Within PBEsol, the (010) surface of HfIn in Cmcm is found to have a surface energy σ of 1.16 J m-2.

Within r2SCAN, SmAu2Si2 in I4/mmm is found to have a crystal density of 10.66 g cm⁻³, an energy above the lowest-energy combination of other phases of -17 meV per atom and a total DOS at the Fermi energy of 0.24 per eV per atom.

Sr2GaNbO6 in I4/m was studied in r2SCAN, where its heat of formation equals -2.98 eV/atom.

RbTaO3 in Pm-3m was studied in HSE06, where its calculated band gap equals 3.46 eV.